DFT results

[DFT-r2SCAN] marcasite-type CoSe2, (010) face, 11.4 Å slab: work function φ = 5.3 eV
[BEEF-vdW] TaMn2S6, point defect As_{S} (next to 2 Mn and 1 Ta) in a sheet, on 1 of 18 sublattice sites: density of electronic states g(E) within roughly 0.4 eV on either side of the Fermi level = 0.399 states/eV per atom, spin polarisation near the Fermi level = -44.30 %, cell spin magnetic moment = 14.15 Bohr magnetons, maximum site-projected spin moment = 2.517 Bohr magnetons